CH₃CNC* + O* → CH₂CNC* + OH* on Ru(101̄5) / optB88-vdW//rev-vdW-DF2 (remark: not checked against measurements) / reaction energy for separately adsorbed reactants and products: 0.35 eV